Computed values

[DFT-LDA] monoclinic (P21/c) ZrO2 with Ga on 12.5% of the cation sites and compensating vacancies on 3.12% of the O sites, clamped to the polar phase's (111) plane at 0% biaxial strain, in its own lowest orientation, one quasi-random Zr28Ga4O62 cell (remark: not checked against measurements; the monoclinic phase is strongly distorted): shortest pseudocubic lattice parameter = 5.030 Å, intermediate edge length of the pseudocubic cell = 5.119 Å, longest pseudocubic lattice parameter = 5.345 Å
[HSE06-D3(BJ)//r2SCAN+rVV10] β-Si3N4(0001) with surface group densities of 6.0 nm⁻² for OH and 6.0 nm⁻² for NH, etch step (*N)2SiF2 + HF(g) + H2O(g) → (*N)SiF3 + *NH + H2O(g) (HF breaking the Si-N back bond, with H2O as the proton's relay; once the site has reacted with 1 HF; the site also has a dative bond to *NH2), 1.50 nm² slab model (remark: r2SCAN+rVV10 missed its lab check on barriers; a lower path may exist; the saddle may be that of another motion; the surface is metastable, as it has a lower form): Ea (from the adsorbed state) = 1.55 eV, TS energy relative to isolated reactants = 0.14 eV, energy barrier for the back reaction from the adsorbed product complex = 1.28 eV, largest forward energy span between any two states of the reaction profile, including desorption = 1.55 eV
[HSE06 ΔSCF] a-ZrO2-coated a-Al2O3, O atom (bonded to 1 Al at 1.86 Å and 2 Zr at 2.09 to 2.14 Å; 0.3 Å from the defect's centre; 0.1 Å into the amorphous ZrO2 from the interface) at an O vacancy (charge +2; 0.1 Å into the amorphous Al2O3 from the interface) in a stack (remark: atoms' shifts narrowly missed their lab check; one small model of the interface; includes a wider rearrangement of the stack; atoms move off their sites; the defect has rebonded away from its first site): oxygen 1s binding energy minus its average over the interior of the amorphous ZrO2 lacking the defect = 1.03 eV
[r2SCAN meta-GGA] amorphous Ga2O3, Ga atom (neighbours O at 1.83, 1.92 and 1.96 Å; H at 1.51 Å; nearest metal Ga at 2.85 Å; 1.51 Å from the defect) at interstitial H (charge -1; as H on metal; nearest metals Ga at 1.5 Å, Ga at 2.4 Å, Ga at 3.1 Å, Ga at 3.2 Å and Ga at 3.3 Å) (remark: not checked against measurements; a learned potential made the glass; usually not the lowest form at this charge; without the cell's charged background, about 0.2 eV higher per unit of positive charge; with the core hole its sign may differ): initial-state Ga 1s binding energy relative to the average for gallium in the defect-free film = -0.46 eV, Ga 1s binding energy shift in the initial-state approximation, relative to the same atom without the defect = -0.61 eV
[harmonic transition-state theory on r2SCAN+rVV10//rev-vdW-DF2] H elimination from cyclo[CH2CHCHCHCHCH]* to give C6H6* and H* on the (100) facet of Rh (remark: the same calculation in rev-vdW-DF2 missed its lab check on barriers; the saddle is mainly another motion than the bond's breaking): base-10 logarithm of the forward reaction rate constant in s⁻¹ at 200 °C = 11.1, base-10 logarithm of the forward reaction rate constant in s⁻¹ at 300 °C = 11.3, base-10 logarithm of the forward reaction rate constant in s⁻¹ at 400 °C = 11.5, log10 kb (s⁻¹ per site, unit coverages) at 300 °C = 1.7
[DD-r2SCAN] 4H-SiC (P63mc), B on C's site next to Mg on Si's site, on the quasi-cubic site of C and the quasi-cubic site of Si, net spin 1 μB at charge -2 and 0 μB at charge -3 (remark: the pair isn't bound at some charges; such values missed their lab check): vertical photoionization energy for electron emission from charge state -3 = 0.62 eV, vertical PL energy, valence band hole captured by the defect at q = -3 = 2.88 eV
[r2SCAN on r2SCAN+rVV10 geometries] pristine monoclinic HfO2(001), surface O atom (bonded to H and 2 Hf; donating an H bond to O; level with the adsorbate-free surface's top heavy atom) beside reacted iPrOH (split into C3H7O (on Hf) and H (on O)), at a coverage of 0.95/nm² (remark: the surface is metastable, as it has a lower form; other products may be lower): ground-state QTAIM charge of O = -1.33 e, Q_Bader of O (final state, incl. core-hole charge) = -0.81 e
[PBEsol on r2SCAN geometries] Si2W (I4/mmm), vanadium incorporated on the silicon sublattice (remark: not checked against measurements; may not be converged with the cell's size): dissolution energy of V with elemental bulk V and Si as reference states = 2.09 eV